Computed values

Within LAK, V<sub>2</sub>Cr<sub>3</sub> (space group I4/mmm, tetragonal) (-1% equibiaxial strain in (001)) is found to have a mean density of states in a window of roughly ±0.2 eV centred on E<sub>F</sub> of 0.650 states/eV per atom.
Within WC, NiIrCu<sub>6</sub> (space group P4/mmm, tetragonal) is found to have a mean density of states in a window of roughly ±0.2 eV centred on E<sub>F</sub> of 0.748 states/eV per atom.
Nb<sub>4</sub>Cr (space group I4/m, tetragonal) was studied in r²SCAN, where its mean density of states in a window of roughly ±0.2 eV centred on E<sub>F</sub> equals 1.219 states/eV per atom.
Sc<sub>2</sub>Bi<sub>2</sub>TeSe (space group P4mm, tetragonal) (+2% equibiaxial strain in (100)) was studied in r²SCAN, where its mean density of states in a window of roughly ±0.2 eV centred on E<sub>F</sub> equals 0.117 states/eV per atom, its ΔE vs. the undeformed cell equals 3.586 meV/atom and its mean biaxial stress (tension positive) equals 1.189 GPa.